Simulation summary

Q: What does r2SCAN ΔSCF give for O-site N complexed with Ge-site P in hexagonal germanium dioxide (charge 0, atom: P with 1 N at 1.54 Å and 3 O at 1.58 to 1.59 Å, part of the defect) (remark: such values missed their lab check, which had only other elements)?
A: The core-level P 2p binding-energy shift (relative to P on Ge's site at charge +1) is -2.06 eV, the initial-state part of the P 2p shift (relative to P on Ge's site at charge +1) is -1.84 eV and the final-state (screening) part of the P 2p shift (relative to P on Ge's site at charge +1) is -0.22 eV.

Q: What does r2SCAN ΔSCF give for a P-on-In antisite defect complexed with P-site Se in indium phosphide (charge +1, atom: P with 3 P at 2.25 Å, part of the defect) (remark: such values missed their lab check, which had only other elements; one k-point can split like atoms by about 0.3 eV)?
A: The core-level P 2p binding-energy shift (relative to the perfect crystal) is 1.85 eV, the initial-state part of the P 2p shift (relative to the perfect crystal) is 1.56 eV and the final-state (screening) part of the P 2p shift (relative to the perfect crystal) is 0.29 eV.

Q: What does r2SCAN ΔSCF give for Si-site As complexed with Si-site P in 4H-silicon carbide (4H polytype, charge 0, on the Si site with 4 C at 1.88 to 1.89 Å and the Si site with 4 C at 1.89 to 1.90 Å, atom: P with 4 C at 1.67 to 1.94 Å, part of the defect) (remark: such values missed their lab check, which had only other elements)?
A: The core-level P 2p binding-energy shift (relative to P on Si's site at charge +1) is -1.33 eV, the initial-state part of the P 2p shift (relative to P on Si's site at charge +1) is -1.16 eV and the final-state (screening) part of the P 2p shift (relative to P on Si's site at charge +1) is -0.17 eV.